DFT results

- Pt3 Th1 (Pm-3m, cubic): GGA-PBEsol (remark: without LO-TO splitting) highest-frequency Γ mode without LO–TO splitting 149 cm-1
- Ca1 Cl4 Mg1 (C2/m, monoclinic), +2% uniaxial strain along [010], other dimensions held: PET-OMAD-S+D3(BJ) (machine-learned potential) (remark: without LO-TO splitting) highest-frequency Γ mode without LO–TO splitting 321 cm-1
- Al3 P2 Sb1 (P3m1, trigonal), on the lattice of Ga3P2Sb: GGA-PBE (remark: without LO-TO splitting) highest-frequency Γ mode without LO–TO splitting 424 cm-1
- As3 B1 Ga2 (Imm2, orthorhombic), -3% biaxial strain in the (010) plane, other dimensions held: MACE-MPA-0 (machine-learned potential) (remark: without LO-TO splitting) highest-frequency Γ mode without LO–TO splitting 419 cm-1
- Ag3 Cu3 Ga1 Sb1 (R3m, rhombohedral): PET-OMat-S (machine-learned potential) (remark: without LO-TO splitting) highest-frequency Γ mode without LO–TO splitting 179 cm-1
- Th3Al2 (P4/mbm), +3% biaxial strain in the (001) plane, other dimensions held: r²SCAN (remark: without LO-TO splitting) highest-frequency Γ mode without LO–TO splitting 276 cm-1
- chalcopyrite magnesium silicon arsenide: GGA-PBE (remark: without LO-TO splitting) highest-frequency Γ mode without LO–TO splitting 377 cm-1
- Al3 As1 P2 (P3m1, trigonal): r²SCAN (remark: without LO-TO splitting) highest-frequency Γ mode without LO–TO splitting 444 cm-1